DFT results

We ran scalar-relativistic ωB97M-V on an isolated system of one neutral sodium atom and one neutral manganese atom (lowest-energy state found, zero impact parameter, as a function of c.m. collision energy) (remark: not checked against measurements) and found that its minimum internuclear distance at a collision energy of 1000 eV is 0.4136 angstrom and its minimum internuclear distance at a collision energy of 3000 eV is 0.2656 angstrom.